First-principles data

* amorphous InGaZnO4 of low density (4.75 g/cm³), Ga atom (bonded to 4 O at 1.81 to 1.95 Å) (the higher in coupling of 2 such), defect-free, quenched sample 4: LAK on r2SCAN geometries (remark: such values missed their lab check; a learned potential made the glass) quadrupole coupling C_Q of ⁷¹Ga 24.1 MHz